transition-state theory on r²SCAN+rVV10 gives tris(cyclopentadienyl)lanthanum adsorbed on amorphous SiO2 with 4.1 OH per nm² (1.45 nm² cell) (remark: not checked against measurements; one patch of a glass that a learned potential made; the slab has a lower form) a Arrhenius activation energy of molecular desorption (250 °C) of 1.39 eV, a log10 of the prefactor of molecular desorption in s⁻¹ (250 °C) of 18.0, a log10 of the rate constant of molecular desorption in s⁻¹ (150 °C) of 1.3, a log10 of the rate constant of molecular desorption in s⁻¹ (250 °C) of 4.5, a log10 of the rate constant of molecular desorption in s⁻¹ (350 °C) of 6.7 and a log10 of the rate constant of molecular desorption in s⁻¹ (450 °C) of 8.2.